## Ti(C2H5)(CH3)Cl2* → Ti(CH3)Cl2* + C2H5* step on the Al-terminated (110) facet of γ-TiAl
r2SCAN+rVV10//rev-vdW-DF2 results
remark: this method puts whole depositions too far uphill; the energy of spin polarization is rev-vdW-DF2's; the slab's lower magnetic state isn't used
ΔE_rxn (species adsorbed separately): 0.45 eV

## beta-Si3N4, nearest-neighbor B(Si)–Hf(Si) pair, charge -1, C1 but nearly Cs symmetry, atom: the defect's B, with 4 N as neighbours
DFT-r2SCAN results
Einstein wavenumber ν̃_E in the stiffest direction with the remaining atoms held fixed: 812 cm^-1
single-atom vibrational frequency along the axis of intermediate stiffness with all other atoms frozen: 759 cm^-1
lowest vibrational wavenumber from the single-atom partial Hessian (all other atoms frozen): 526 cm^-1

## cubic Pd [Fm-3m, No. 225], N(i) defect, in equilibrium with N2 at 1 bar, compound phases excluded
DFT-r2SCAN results
remark: this method missed its lab check on heats of solution; run without spin, though r2SCAN would give the crystal moments
common logarithm of the equilibrium N-to-host atom ratio in solid solution at 100 °C: -21.5
common logarithm of the equilibrium N-to-host atom ratio in solid solution at 400 °C: -13.7
common logarithm of the equilibrium N-to-host atom ratio in solid solution at 800 °C: -10.0

## amorphous In-Ga-Zn oxide (In:Ga:Zn = 1:3:6), H atom (neighbours Zn at 1.59 Å (which has 3 O), Zn at 1.73 Å (4 O), Ga at 2.13 Å (3 O); nearest O at 2.43 and 2.59 Å) at an O vacancy holding one H (charge 0; as H on metal; the missing O was bonded to 1 Ga and 2 Zn; nearest metals Ga at 1.7 Å, Zn at 1.8 Å, Zn at 2.2 Å, Zn at 2.6 Å and Ga at 3.2 Å)
LAK on r2SCAN geometries results
remark: a learned potential made the glass; this form is never the stable one in HSE06
l = 0 component of the spin population in the atom's PAW augmentation sphere: 0.051 electrons

## a-SiO2 slab with 4.1 surface OH per nm², Mo(C6H6)2 adsorbed on a full inhibitor layer of acetic acid (bound by AcOH + OH* → C2H3O2* + H2O; 3.4 per nm²), less one molecule per cell,, cell footprint 1.45 nm²
r2SCAN+rVV10 results
remark: one patch of a glass that a learned potential made; the slab has a lower form
nearest-neighbour distance from the molecule's H to inhibitor O: 2.40 Å
h(Mo) of the precursor above the uppermost heavy atom of the unperturbed layer: 0.7 Å
q_Bader of the adsorbed molecule: 0.04 e

## Ga2O3 in the amorphous state, O atom (bonded to 3 Ga; 2.40 Å from the defect) at an O vacancy (charge +2; the missing O was bonded to 3 Ga; nearest metals Ga at 1.9 Å, Ga at 2.0 Å, Ga at 2.1 Å, Ga at 2.7 Å and Ga at 2.9 Å)
LAK on r2SCAN geometries results
remark: such values missed their lab check; a learned potential made the glass
¹⁷O quadrupole coupling constant (C_Q): 6.62 MHz

## amorphous In-Ga-Zn oxide (In:Ga:Zn = 1:1:4), O atom (bonded to 4 Zn at 1.89 to 2.08 Å), defect-free, quenched sample 2
r2SCAN with semicore states results
remark: such values missed their lab check; a learned potential made the glass
¹⁷O quadrupole coupling constant (C_Q): -1.00 MHz

## an adatom of O on free-standing monolayer SnO
rev-vdW-DF2 results
remark: one charge is never the lowest in HSE06 (negative U); such values missed their lab check
(0/-1) CTL above the VBM: 2.21 eV
(0/-1) CTL below the CBM: 0.83 eV
CTL (0/-1) w.r.t. vacuum: -3.37 eV
(-1/-2) CTL above the VBM: 1.93 eV
(-1/-2) CTL below the CBM: 1.12 eV
CTL (-1/-2) w.r.t. vacuum: -3.66 eV

## Cl in place of one Co atom 3.0 Å below the Co/Si-terminated CoSi(100) surface, Cl relaxes off the site
RPBE on rescaled rev-vdW-DF2 geometries results
remark: the same calculation in rev-vdW-DF2 missed its lab check on pure metals; reference state: metastable, as a structure with a displaced host atom lies lower
E_segr from a like site at 4.3 Å depth to this site (negative if exothermic): -1.16 eV

## the gas-phase ion-pair formation e⁻ + RuF(CO) → Ru(CO)⁺ + F⁻ + e⁻
B2GP-PLYP-D3(BJ)//ωB97X-D3(BJ) results
remark: not checked against measurements
minimum energy thermochemically required for the reaction at 0 K: 8.54 eV

## amorphous InGaZnO_x (In/Ga/Zn molar ratio 2/1/2), O atom (of a hydroxyl; neighbours Zn at 1.96 Å (which has 3 O), Ga at 1.96 Å (5 O), Zn at 2.24 Å (5 O); H at 1.004 Å; 1.0 Å from the defect) at interstitial H (charge -1; as a hydroxyl; nearest metals Ga at 2.4 Å, Zn at 2.4 Å, Zn at 2.6 Å, Zn at 2.7 Å and Zn at 2.9 Å)
LAK ΔSCF on r2SCAN geometries results
remark: a learned potential made the glass; metals trap two of the electrons, and in HSE06 such forms are almost never as stable as charge +1; includes a lasting rearrangement of the glass; without the cell's charged background, about 0.2 eV higher per unit of positive charge
oxygen 1s core-level binding energy minus its mean value in the film without defects: 0.77 eV

## Sn substituting for one Co atom at a depth of 4.1 Å in Al/Co-terminated CoAl(110)
r2SCAN+rVV10 on rescaled rev-vdW-DF2 geometries results
remark: the same calculation in rev-vdW-DF2 missed its lab check on pure metals; the slab may have a lower magnetic state
substitution energy (Sn taken from solid α-Sn, Co returned to ferromagnetic solid Co): 4.23 eV

## Si(001)/Si4O5N2 interface, Si dangling bond (backed by three Si, a model of the Pb1 centre) near the interface, 1.0 Å into the Si from interface 2, total charge 0, reaction: Si-H → bare Si + H in a nearby bond
DFT-HSE06 results
remark: one path at one site in one model; this method missed its lab check
activation energy of the forward reaction: 2.50 eV

## neutral Ar atom interacting with a neutral Au atom in vacuum, lowest state found, referenced to the free atoms
scalar-relativistic ωB97M-V results
remark: not checked against measurements
V(r = 0.7 Å): 656.6 eV
V(r = 0.8 Å): 393.0 eV
V(r = 0.9 Å): 240.5 eV
V(r = 1 Å): 151.6 eV
V(r = 1.1 Å): 98.03 eV
V(r = 1.2 Å): 64.39 eV

## In-doped wurtzite GaN with In on 41.7% of cation sites, fully relaxed, single Ga28In20N48 SQS
DFT-HSE06 results
remark: not checked against measurements
lattice constant a: 3.330 Å
unit-cell parameter c: 5.395 Å

## Si at the Σ5 (310)[001] symmetric tilt grain boundary in fcc Cu, one solute atom per 0.81 nm²
DFT-PBEsol results
remark: only its sign in r2SCAN was checked against measurements
Rice-Wang embrittlement energy per solute atom, signed negative for embrittlers and positive for cohesion enhancers, solute at its lowest-energy site on either fracture surface: -0.05 eV

## gaseous CoBr, name: cobalt monobromide
ωB97M-V//ωB97X-D3(BJ) results
remark: not checked against measurements; not a one-electron transition, so may not be a spectrum's first strong band
IP_vert: 8.67 eV

## bare (0001)-oriented cobalt surface, ordered monolayer of the phosphonic acid C6H7O3P (R-PO(OH)2 → RPO3* + H2, R = phenyl), 4.76 molecules per square nanometre, with 2 in the computational cell
rev-vdW-DF2 results
remark: not checked against measurements
ΔE_rxn per molecule (vs uncoated surface + gas, negative if favourable): -1.85 eV
area-normalised energy of reaction between the uncoated substrate and the vapour (negative when exothermic): -8.8 eV/nm²
surface work function prior to functionalisation: 5.23 eV

## Cl-covered Si(100)-p(2×1) with all dimers doubly occupied (one Cl per dimer Si), C atom (bonded to 2 H, N and C) of intact adsorbed BuNH2, adsorbed at an areal density of 0.85/nm²
HSE06 ΔSCF on r2SCAN+rVV10 geometries results
C 1s core-level binding energy (CLBE, from the surface's pre-adsorption vacuum level, aligned to one measured peak): 291.68 eV

## CCHCHCHCCHCHC* → CCHCHCHC* + CHCHC* on Rh(111)
harmonic transition-state theory on rev-vdW-DF2 results
remark: this method missed its lab check on barriers
log10 of the rate constant of the forward reaction in s⁻¹ at 200 °C: 0.3
log10 of the rate constant of the forward reaction in s⁻¹ at 300 °C: 2.7
log10 of the rate constant of the forward reaction in s⁻¹ at 400 °C: 4.4
log10 of the reverse reaction rate per site in s⁻¹ at unit coverages and 300 °C: 3.2

## Ti substituting for Si at the (110) twin boundary in MnP-type NiSi, 2.94 solute atoms per nm²
r2SCAN + Landauer transport results
remark: this method missed its lab check on pure metals' clean boundaries; may not be converged
RA_doped − RA_clean: 0.55 fΩ m²
Sharvin-corrected specific resistance: 1.72 fΩ m²
electron reflection coefficient R (mean): 51.0 %
areal Landauer conductance: 0.2964 ×10¹⁵ S/m²

## gas-phase dissociative ionization e⁻ + As(vinyl)3 → As(vinyl)2 + C2H3⁺ + 2 e⁻
r2SCAN-D4//ωB97X-D3(BJ) results
remark: not checked against measurements
minimum energy thermochemically required for the reaction at 0 K: 11.28 eV

## 4H-SiC [P63mc], interstitial C, 4H polytype, charge -1, spin 1/2, about Cs symmetry, nucleus: Si with 4 C at 1.78 to 1.90 Å, 1.78 Å from the atom with the most spin, the higher in isotropic coupling's size of 2 such
r2SCAN on HSE06 geometries results
net unpaired spin inside the atomic Voronoi polyhedron: 0.013 electrons

## a-InZnO (In:Zn = 1:1), In atom (bonded to 5 O at 2.07 to 2.30 Å), defect-free, melt-quenched sample 4
HSE06 on r2SCAN geometries results
remark: such values missed their lab check, which had only other elements; a learned potential made the glass; the sign means little, as η is near 1
QCC C_Q for In-115: -211 MHz